First-principles data

1. zinc-blende GaP (F-43m), Ta on Ga's site, net spin 2 μB at charge 0 and 1 μB at charge -1: HSE06 hybrid DFT (remark: the spin is unsure) transition level above valence band (0/-1) 2.19 eV, transition level below conduction band (0/-1) 0.07 eV
2. wurtzite BeO (P63mc), F on O's site, net spin 1 μB at charge 0 and 0 μB at charge -1: DD-r2SCAN (remark: one charge is never the lowest (negative U)) transition level above valence band (0/-1) 8.75 eV, transition level below conduction band (0/-1) 2.96 eV
3. cubic perovskite strontium titanium trioxide, selenium atom occupying an oxygen lattice site (Se_O): HSE06 hybrid DFT (remark: the host's gap is unsure) transition level above valence band (+4/+2) 1.55 eV, transition level below conduction band (+4/+2) 1.78 eV, transition level above valence band (+2/0) 1.66 eV, transition level below conduction band (+2/0) 1.67 eV
4. α-aluminum(III) oxide, pair made of a hafnium atom occupying an aluminum lattice site and a chlorine atom occupying an oxygen lattice site (Hf_Al–Cl_O), most stable geometry for each charge state: HSE06 hybrid DFT (remark: the pair may not be bound; not checked against measurements) transition level above valence band (+2/+1) 6.04 eV, pressure coefficient of the transition level's height above the valence band (+2/+1) 4 meV/GPa, pressure coefficient of the transition level's depth below the conduction band (+2/+1) 47 meV/GPa
5. rhombohedral yttrium oxide fluoride (R-3m), erbium atom occupying an yttrium lattice site (Er_Y): DD-RSH-CAM (remark: a charge may not be stable; the carriers may be the host's own; the host's gap may be too wide; 4f levels left out) transition level above valence band (-1/-2) 7.66 eV, transition level below conduction band (-1/-2) 0.86 eV
6. monoclinic ZrO2 (P21/c), Pb on Zr's site, net spin 1 μB at charge -1 and 0 μB at charge -2: DD-r2SCAN (remark: one charge is never the lowest (negative U)) transition level above valence band (-1/-2) 3.27 eV, transition level below conduction band (-1/-2) 2.74 eV
7. HfSiO4 (I41/amd), N on O's site, net spin 0 μB at charge +5 and 1 μB at charge +4, in a metastable form at charge +4: DD-r2SCAN (remark: it has rearranged away from the named sites; the same atoms are lower as another defect; an unsure charge correction) transition level above valence band (+5/+4) 2.54 eV, transition level below conduction band (+5/+4) 6.05 eV
8. cubic Y2O3 (Ia-3), Ge on Y's site next to Si on Y's site, in its lowest form at each charge: DD-r2SCAN (remark: its two charges lie on unlike sites or axes; not checked against measurements) transition level above valence band (0/-2) 5.79 eV, pressure coefficient of the transition level's height above the valence band (0/-2) 41 meV/GPa, pressure coefficient of the transition level's depth below the conduction band (0/-2) -12 meV/GPa